C10H8Dy2N4O14S [C2/c, No. 15], carbon monovacancy (V_C), Wyckoff site 8f, x = 0.08, y = 0.48, z = 0.09
functional: r²SCAN+rVV10 with HSE06 band edges
unpaired electrons (charge +1): 1
unpaired electrons (charge 0): 0.00
unpaired electrons (charge -1): 1

WSr3N4 [Pmn2_1, No. 31], nitrogen monovacancy (V_N), site at 0 0.82 0.14, multiplicity 2, Wyckoff letter a
functional: r²SCAN with HSE06 band edges
remark: further charges may be stable
unpaired electrons (charge +1): 0.00
unpaired electrons (charge 0): 1

ordered Mg0.75Cd0.25Te [P-4m2, No. 115], interstitial tellurium (Te_i)
functional: r²SCAN+rVV10 with HSE06 band edges
unpaired electrons (charge +2): 0.00
unpaired electrons (charge +1): 1
unpaired electrons (charge 0): 0.00

antifluorite Be2C, substitutional aluminum on the carbon site (Al_C)
functional: r²SCAN with HSE06 band edges
remark: further charges may be stable
unpaired electrons (charge +3): 0.00
unpaired electrons (charge +2): 1
unpaired electrons (charge +1): 0.00
unpaired electrons (charge 0): 1
unpaired electrons (charge -1): 0.00

TiBa2S4 [Pnma, No. 62], interstitial titanium (Ti_i)
functional: r²SCAN+rVV10 with HSE06 band edges
remark: From another starting structure this defect rearranged the whole cell, so a lower form exists, its energies are upper limits, and its levels may be wrong
unpaired electrons (charge +4): 0.00
unpaired electrons (charge +3): 1
unpaired electrons (charge -1): 1

MgCu2SiS4 [I-42m, No. 121], magnesium antisite on the copper site (Mg_Cu)
functional: r²SCAN with HSE06 band edges
unpaired electrons (charge +1): 0.00
unpaired electrons (charge 0): 1
unpaired electrons (charge -1): 0.00

monoclinic Nb2SrO6, interstitial niobium (Nb_i)
functional: r²SCAN with HSE06 band edges
remark: further charges may be stable
unpaired electrons (charge +5): 0.00
unpaired electrons (charge +3): 0.00
unpaired electrons (charge +2): 1
unpaired electrons (charge +1): 0.00

AlSr3Sb3 [Cmce, No. 64], substitutional silicon on the aluminum site (Si_Al)
functional: r²SCAN+rVV10 with HSE06 band edges
unpaired electrons (charge +1): 0.00
unpaired electrons (charge 0): 1

berndtite (SnS2) [P-3m1, No. 164], substitutional fluorine on the sulfur site (F_S)
functional: r²SCAN+rVV10 with HSE06 band edges
remark: further charges may be stable
unpaired electrons (charge +1): 0.00
unpaired electrons (charge 0): 1

rhombohedral TiBaO3, substitutional nickel on the barium site (Ni_Ba)
functional: r²SCAN with HSE06 band edges
unpaired electrons (charge +2): 2
unpaired electrons (charge +1): 1
unpaired electrons (charge -1): 1

ZnMg2SeS2 [Cmc2_1, No. 36], magnesium monovacancy (V_Mg)
functional: r²SCAN with HSE06 band edges
unpaired electrons (charge +2): 0.00
unpaired electrons (charge -1): 1
unpaired electrons (charge -2): 0.00

ZnBeGe2As4 [I-4, No. 82], germanium monovacancy (V_Ge), crystallographic site 2b, atomic coordinates (0, 0, 0.5)
functional: r²SCAN with HSE06 band edges
remark: further charges may be stable
unpaired electrons (charge 0): 0.00
unpaired electrons (charge -3): 1

RhYLa2O6 [P2_1/c, No. 14], rhodium antisite on the yttrium site (Rh_Y)
functional: r²SCAN with HSE06 band edges
remark: further charges may be stable
unpaired electrons (charge 0): 0.00
unpaired electrons (charge -1): 1
unpaired electrons (charge -2): 2

K2AuP [Cmcm], Mn on Au's site
functional: r²SCAN+rVV10 with HSE06 band edges
unpaired electrons (charge +1): 5
unpaired electrons (charge 0): 4

Mg4Sb2O9 [P-3c1], interstitial H
functional: r²SCAN with HSE06 band edges
remark: further charges may be stable
unpaired electrons (charge +1): 0.00
unpaired electrons (charge 0): 1

TiSc2CaO6 [R3, No. 146], scandium antisite on the titanium site (Sc_Ti)
functional: r²SCAN with HSE06 band edges
remark: further charges may be stable
unpaired electrons (charge 0): 1
unpaired electrons (charge -1): 0.00

MoO3-II [P2_1/m, No. 11], substitutional nickel on the molybdenum site (Ni_Mo)
functional: r²SCAN+rVV10 with HSE06 band edges
unpaired electrons (charge +1): 1
unpaired electrons (charge 0): 2
unpaired electrons (charge -1): 1
unpaired electrons (charge -2): 4
unpaired electrons (charge -3): 3

smithsonite (ZnCO3), substitutional lithium on the zinc site (Li_Zn)
functional: r²SCAN with HSE06 band edges
remark: further charges may be stable
unpaired electrons (charge 0): 1
unpaired electrons (charge -1): 0.00

ordered SiSe1.5S0.5 [Cm, No. 8], substitutional nitrogen on the sulfur site (N_S)
functional: r²SCAN+rVV10 with HSE06 band edges
remark: further charges may be stable
unpaired electrons (charge 0): 1
unpaired electrons (charge -1): 0.00

ordered Mg0.5Zn0.5S [Pmc2_1, No. 26], sulfur monovacancy (V_S), site at 0 0.17 0.39, multiplicity 2, Wyckoff letter a
functional: r²SCAN with HSE06 band edges
unpaired electrons (charge +2): 0.00
unpaired electrons (charge 0): 0.00
unpaired electrons (charge -1): 1
unpaired electrons (charge -2): 0.00

ScY3O6 [Cmc2_1, No. 36], substitutional fluorine on the oxygen site (F_O), crystallographic site 8b, atomic coordinates (0.16, 0.01, 0.27)
functional: r²SCAN with HSE06 band edges
remark: further charges may be stable
unpaired electrons (charge +1): 0.00
unpaired electrons (charge 0): 1

SiSe2 [I-42d, No. 122], silicon antisite on the selenium site (Si_Se)
functional: r²SCAN+rVV10 with HSE06 band edges
unpaired electrons (charge +2): 0.00
unpaired electrons (charge +1): 1
unpaired electrons (charge 0): 0.00
unpaired electrons (charge -1): 1
unpaired electrons (charge -2): 0.00

AlScTeO6 [P-31c, No. 163], tellurium monovacancy (V_Te)
functional: r²SCAN with HSE06 band edges
remark: further charges may be stable
unpaired electrons (charge -4): 0.00
unpaired electrons (charge -5): 1
unpaired electrons (charge -6): 0.00

Mg3TeO6 [R-3, No. 148], oxygen monovacancy (V_O), Wyckoff site 18f, x = 0.03, y = 0.2, z = 0.4
functional: r²SCAN with HSE06 band edges
remark: further charges may be stable
unpaired electrons (charge +2): 0.00
unpaired electrons (charge +1): 1
unpaired electrons (charge 0): 0.00